Simulation summary

Within r²SCAN, As substituting for Se in Fr2PdSe2 (Immm) (1 in 14) is found to have a total spin magnetic moment of the cell of 1 μ_B and a maximum local spin moment of 0.316 μ_B. PdNi2S4 (#141) was studied in HSE06, where its N(E) within ~0.4 eV of EF equals 0.371 states/eV per atom. Within HSE06, Ga substituting for W (10-fold site) in NbWS3Te (Pmm2) (1 in 4) is found to have a N(E) within ~0.4 eV of EF of 0.216 states/eV per atom. Within N12-SX, the (110) surface of Rb2TeSe2 (Cmc21) (12.7 Å film) is found to have an electron affinity of 2.3 eV. Within PBEsol, the (100) YCo2Si2 surface (#139) (11.5 Å film) is found to have a N(E) within ~0.2 eV of EF of 0.751 states/eV per atom. The (11-20) surface of Hf2N2Se (P63/mmc) (7.2 Å film) was studied in PBEsol, where its calculated energy band gap equals 1.5 eV. A (001) thin film of Ni4Al (about 7 Å thick, with Ga for the outermost Al) was studied in PBEsol+DMFT, where its maximum dynamically screened moment of a d shell in the paramagnetic state equals 0.320 μ_B, its largest equal-time local magnetic moment of any d shell equals 1.008 μ_B and its quasiparticle mass renormalization equals 2.084. Within PBEsol, TaWAu (#129) is found to have a lowest Γ-point phonon frequency excluding acoustic modes (imaginary reported as negative) of 82.56 cm-1.